formula, space group, theory, heat of formation [eV/atom], expt.
Sr5Au4Te3, P-3m1, r2SCAN+rVV10, -1.37, -
calcium chlorite, C2/m, r2SCAN+rVV10, -0.92, Ca(ClO2)2 (phase not stated): formation enthalpy = -1.004 eV/atom (298 K)
ScRh3C, Pm-3m, r2SCAN, -0.54, -
delafossite LuAgO2, -, r2SCAN, -2.47, -
CrB-type ThRh, -, r2SCAN, -1.00, "formation enthalpy = -232.6 kJ/mol (orthorhombic, 298 K)"
Nb3AuB4, Pmmm, r2SCAN, -0.65, -
SrSnSe2, Cc, optB86b-vdW, -1.31, -
K2PtCl6-type rubidium hexachlorohafnate, -, r2SCAN+rVV10, -2.36, -